## hydroxylated (0001) surface of wurtzite ZnO with 5.6 bridging OH groups per nm², surface Zn atom (bonded to 3 O, and to S of the adsorbate; 1.2 Å below the adsorbate-free surface's top heavy atom) beside the adsorbed product of the step OH* + H2S → SH* + H2O, coverage 0.92 per nm²
r2SCAN+rVV10 results
remark: the slab has an unscreened polarization field; the product may have lower forms
shortest Zn–O bond: 1.97 angstrom
longest Zn–O bond: 1.98 angstrom
bond length between surface Zn and adsorbate S: 2.28 angstrom

## atomic Cl adsorbed on Al/Co-terminated CoAl(110) precovered with 13.2 Al per nm², 0.91 nm² cell
r2SCAN+rVV10//rev-vdW-DF2 results
remark: the same calculation in rev-vdW-DF2 missed its lab check on clean surfaces; the surface itself rearranges; the slab's lower magnetic state isn't used
E_ad (negative = bound): -4.19 eV
adsorption energy relative to that on the clean surface (positive = destabilized): -0.20 eV

## wurtzite aluminum nitride, complex of H at an interstitial site and a Ca substitutional on Al, charge +1, spin 1/2, about C1 symmetry, nucleus: N with 4 Al at 1.86 to 1.90 Å, 2.8 Å from the atom with the most spin
HSE results
N_p↑ − N_p↓ in the atom's PAW sphere: 0.044 electrons

## zinc-blende GaAs (F-43m), S on As's site next to a vacancy of Ga, net spin 1 μB at charge -1 and 0 μB at charge -2
DD-r2SCAN results
remark: such values missed their lab check
emission linewidth at 0 K for electron capture by the -1 charge state: 0.12 eV
emission bandwidth at 0 K for hole capture by a center of charge -2: 0.09 eV

## the reaction Mo(PhMe)2* → Mo(cyclo[C(CH2)CHCHCHCHCH])(PhMe)* + H* on Mo(110) precovered with 9.1 H per nm², 1.75 nm² cell
harmonic transition-state theory on rev-vdW-DF2 results
remark: this method missed its lab check on clean surfaces' barriers; may be too fast, as any rise to the separated fragments isn't counted
base-10 logarithm of the forward reaction rate constant in s⁻¹ at 200 °C: 11.4
base-10 logarithm of the forward reaction rate constant in s⁻¹ at 300 °C: 11.7
base-10 logarithm of the forward reaction rate constant in s⁻¹ at 400 °C: 11.9

## F⁻/NH4⁺ attack on the Si–O bond of Si(NH2)(OH)2–OSiH3 (SiON cluster model) in water, 3 further explicit waters, etchant at 1 mol/L, its parts already together, associative path
PBE0-D3(BJ)/SMD//B3LYP-D4 results
remark: this method missed its lab check; the change with temperature is unreliable
common logarithm of the transition-state theory (TST) rate per bond per second with 1 molar pre-associated etchant at 80 °C: 3.0

## the gas-phase protolysis Pt(CH3)3Cp + CH3OH → Pt(CH3O)(CH3)2Cp + CH4
ωB97X-D3(BJ) results
change in entropy from reactants to products at 298 K and 1 bar: -37.3 J/(mol K)

## amorphous Ga-Zn oxide (Ga:Zn = 2:1), Ga atom (bonded to 4 O; 3.55 Å from the defect) at an O vacancy (charge 0; the missing O was bonded to 2 Ga and 1 Zn; nearest metals Ga at 1.5 Å, Ga at 1.6 Å, Zn at 3.3 Å, Ga at 3.3 Å and Ga at 3.5 Å)
HSE06 on r2SCAN geometries results
remark: such values missed their lab check; a learned potential made the glass
⁷¹Ga NMR quadrupolar coupling parameter C_Q: -10.7 MHz

## heterostructure of SiO2 on 4H-SiC with (1-100) substrate orientation, Si atom (bonded to 2 O at 1.55 Å and 1 C at 1.78 Å; 2.4 Å from the defect's centre; 1.2 Å into the amorphous SiO2 from the interface) at interstitial C (charge +2; 0.9 Å into the 4H-SiC from the interface) in a stack
HSE results
remark: one small model of the interface; includes a wider rearrangement of the stack; atoms move off their sites
ground-state intrinsic atomic orbital charge q_IAO of Si: 1.67 e

## bare CoSi2(111), ending in a Si-Co-Si trilayer, surface Si atom (bonded to 3 Co and 3 Si, and to B of the adsorbate; level with the adsorbate-free surface's top heavy atom) beside intact adsorbed BH3, coverage 0.91 per nm²
r2SCAN+rVV10 results
shortest Si–Co bond: 2.27 angstrom
longest Si–Co bond: 2.34 angstrom
Si-Si bond length (min): 2.58 angstrom
length of the longest silicon–silicon bond: 2.61 angstrom
bond length between surface Si and adsorbate B: 2.04 angstrom

## otherwise H-covered 3C-SiC(001)-2×1, reaction H(g) + SiH3* → SiH2* + H2(g) (abstraction by a radical) at a surface Si atom, a neighbouring Si bears H, 1.52 nm² cell
r2SCAN+rVV10 results
remark: not checked against measurements
reaction energy from separated reactants to separated products: -0.86 eV
ΔE_rxn from the separated reactants to the adsorbed products, prior to desorption: -0.88 eV
desorption energy of the gaseous product: 0.03 eV

## diniobium nitride (P-31m), Ir substitutional on N, the lowest of the inequivalent sites, rich limits set by the pure elements or spontaneous vacancies, ignoring other compounds
r²SCAN results
remark: not checked against measurements
solution energy of Ir under Nb-rich conditions, relative to bulk Ir: 3.52 eV
solution energy of Ir under N-rich conditions, relative to bulk Ir: 6.68 eV

## Si3H8 adsorbed on Si-terminated IrSi(011) (axes b < a < c) precovered with 2.5 CH2CHCH2 per nm², 1.57 nm² cell
RPBE//rev-vdW-DF2 results
remark: the same calculation in rev-vdW-DF2 missed its lab check on clean surfaces; it may split as it lands; an adsorbed state may be short-lived; it binds differently on the clean surface
adsorption energy relative to that on the clean surface (positive = destabilized): -0.08 eV

## reaction CoCp(CO)2* → Co(cyclo[CCHCHCHCH])(CO)2* + H* on Co/Si-terminated CoSi(100) precovered with 2.6 N(CH3)2 per nm², 1.56 nm² cell
rev-vdW-DF2 results
remark: this method missed its lab check on clean surfaces' barriers
transition-state energy referenced to the vapour-phase reactant: -1.60 eV
coverage-induced shift of the transition-state energy from its clean-surface value, both relative to the gas phase: 0.50 eV

## hydroxylated α-Al2O3(0001), with 15.3 bridging OH per nm², reaction O-AlMe(OiPr)* + O3 → O-AlMe(OCMe2-OOOH)* (oxidant's insertion; following O-H* + AlMe2(OiPr) → O-AlMe(OiPr)* + CH4; the grafted Al is bonded to one O and one OH of the surface), 1.37 nm² cell
RPBE//r2SCAN+rVV10 results
remark: not checked against measurements; an electron probably moves on adsorption; its electronic state is in doubt; the surface has already gained unpaired spins
E_ads before reaction (negative = bound): -0.29 eV

## gold (Fm-3m), W diffusing by the vacancy mechanism, on Au's site, paired with a vacancy of Au
r²SCAN results
net Bader charge of the W atom in the transition state: 1.12 e
μ(W) at the transition state: 2.34 Bohr magnetons
relaxation volume at the saddle point: -2.9 Å³
shortest W-Au interatomic distance at the saddle point: 2.68 angstrom